DFT results

## zinc-blende Si0.5Ge0.5 (space group F-43m, No. 216), Cd on the Si site (CdSi), an ordered alloy, charge -1, spin 1/2, about Cs symmetry, nucleus: Cd with 4 Ge at 2.51 to 2.63 Å, part of the defect, 2.63 Å from the atom with the most spin
DFT-HSE06 results
remark: sensitive to the k-mesh; the isotropic part lacks core polarization
¹¹¹Cd isotropic hyperfine coupling constant: 116 MHz
axial part (A∥ − a_iso)/2 of the cadmium-111 hyperfine interaction: -60.1 MHz

## a-Ga-Zn-O (cation ratio Ga:Zn = 5:1), O atom (bonded to 3 Ga at 1.85 to 2.07 Å), no defects, quench #6
r2SCAN with semicore states results
remark: such values missed their lab check; a learned potential made the glass
C_Q (e²qQ/h) of ¹⁷O: 5.13 MHz

## an extra Ti atom in amorphous HfO2, charge 0, mean over cells' lowest sites
r2SCAN+rVV10 on r2SCAN geometries results
remark: not checked against measurements; a learned potential made the glass; an electronic state is unsure; the glass settled further in some cells
heat of solution relative to bulk Ti: 0.36 eV
solution energy with a gas-phase Ti atom as reference: -4.52 eV

## HfSiO4 (space group I41/amd, No. 141), Sn on the Hf site (SnHf), charge +1, spin 1/2, about C1 symmetry, nucleus: Hf with 8 O at 2.05 to 2.28 Å, 2.12 Å from the atom with the most spin
r2SCAN on HSE06 geometries results
remark: the isotropic part lacks core polarization
A_iso(¹⁷⁷Hf): -14.8 MHz
axial part (A∥ − A_iso)/2 of the ¹⁷⁷Hf hyperfine tensor: -0.55 MHz

## single In adatom at a square-microfacet (A-type) step on the Ni(111) surface
transition-state theory on RPBE results
remark: the same calculation in r2SCAN+rVV10 missed its lab check on barriers; only a scale, as the barrier is under 3 kT
terrace site-to-site jump frequency per path at 25 °C: 2.2e+11 s⁻¹
terrace site-to-site jump frequency per path at 100 °C: 2.8e+11 s⁻¹
terrace site-to-site jump frequency per path at 250 °C: 3.7e+11 s⁻¹
terrace site-to-site jump frequency per path at 400 °C: 4.3e+11 s⁻¹

## interstitial O near the Ge(001)/HfO2 interface, 0.5 Å into the Ge from interface 1, the upper (001) face of Ge against HfO2, bonded to 2 Ge at charge +2, bonded to 1 Ge + 1 Hf at charge -2, Fermi level at the VBM of Ge, against O2 molecules
DFT-r2SCAN results
remark: one site in one model; includes a wider rearrangement of the stack; not checked against measurements
defect formation energy in charge state +2: -2.96 eV

## substitutional carbon (C_O) with additional hydrogen near the a-HfO2/a-InGaZnO4 heterointerface, distance from interface 2 into the amorphous InGaZnO4: 1.0 Å
HISS results
remark: one site in one model; a metastable level in HSE06; the glass itself may hold the carrier; the same calculation in HSE06 missed its lab check
ε(+2/+1) − E_VBM, a-InGaZnO4: 2.82 eV
ε(0/-1) − E_VBM, a-InGaZnO4: 2.65 eV

## SiHCl3 on hydroxylated bixbyite In2O3(111) with 3.4 bridging OH per nm², molecularly adsorbed at 0.56 per nm²
r2SCAN+rVV10 results
remark: not checked against measurements
adsorption energy (negative if bound): -1.49 eV

## wurtzite AlN, N–Si defect pair (N_i–Si_Al), charge -1, spin 1/2, about C1 symmetry, nucleus: N with 3 Al at 1.84 to 1.95 Å and 1 Si at 1.85 Å, 1.85 Å from the atom with the most spin
r2SCAN on HSE06 geometries results
remark: this charge is never the stable one
N↑ − N↓ in the atom's Voronoi cell: 0.070 electrons

## reaction N2H4* → 2 NH2* on Ru(10-15) precovered with 2.2 tmm per nm², 1.35 nm² cell, tmm: trimethylenemethane
rev-vdW-DF2 results
remark: this method missed its lab check on clean surfaces' barriers; the layer has a lower arrangement that the search missed; counts from the reactant's rearranged layer; the search may have missed a lower arrangement of the layer; any barrier to entering the layer is left out
transition-state energy referenced to the vapor-phase reactant: -1.31 eV

## diamond-cubic Ge (space group Fd-3m, No. 227), Au substitutional (AuGe), at the measured lattice, charge -2, spin 1/2, about Cs symmetry, nucleus: Ge with 3 Ge at 2.43 to 2.46 Å and 1 Au at 2.45 Å, with the most spin
DD-PBE0 on HSE06 geometries results
remark: sensitive to the k-mesh
N↑ − N↓ in the atom's Voronoi cell: 0.165 electrons

## amorphous In-Ga oxide (In:Ga = 1:5), In atom (bonded to 5 O; 3.94 Å from the defect) at an O vacancy holding two H (charge 0; as two H on metals; the missing O was bonded to 3 Ga; nearest metals Ga at 1.9 Å, Ga at 2.0 Å, Ga at 2.1 Å, Ga at 3.7 Å and Ga at 3.9 Å)
DFT-r2SCAN results
remark: such values missed their lab check, which had only other elements; a learned potential made the glass
¹¹⁵In nuclear quadrupole coupling constant (C_Q): 101 MHz
quadrupolar asymmetry: 0.57